r2SCAN predicts that BaHf4N6 in Cmmm, no. 65 has a modulus of elasticity in shear of 60 GPa and a modulus of elasticity of 160 GPa.

r2SCAN gives CsHf10RhZn3Bi4 in P4mm, no. 99 a volume of 24.8 Å^3/atom.

HSE06+D3 gives Cs3Mg2ZnSb3 in Pmmn, no. 59 a total magnetic moment per atom of 0.00 Bohr magnetons per atom.

HSE06 gives Sr2CrWO6 in C2/m, no. 12 a ΔH_f of -2.61 eV/atom.

r2SCAN predicts that the H_i defect in Nb5Si3B in P63/mcm, no. 193 has a binding energy (BE) of one additional H atom of -0.80 eV, a lattice volume expansion due to a single hydrogen interstitial of 2.7 Å3 and a ΔM_tot of the cell on adding one H atom of 0.00 Bohr magnetons.

r²SCAN+U gives Na2NiIrO6 in R3, no. 146 a volume of 11.6 Å^3/atom.

r2SCAN gives hexagonal niobium disilicide a total magnetic moment per atom of 0.00 Bohr magnetons per atom.

r2SCAN gives the (001) surface of Mg5Ag9 in Pmma a work function of 4.18 eV.

r2SCAN gives Ag2WS4 in I-42m a density ρ of 4.91 g/cc, an energy relative to the most stable decomposition products of 63 meV per atom and an E_coh per atom of 4.03 eV/atom.

r²SCAN+rVV10 predicts that CuGe3Se4 in R-3m, no. 166 has a calculated energy band gap of 0.00 eV.

r2SCAN predicts that FeVW6Se16 in Amm2 has a volume of 21.7 Å^3/atom.

r²SCAN+U predicts that Cu2Ti6O13 in C2/m, no. 12 has a density ρ of 3.85 g/cc and an energy relative to the most stable decomposition products of 43 meV per atom.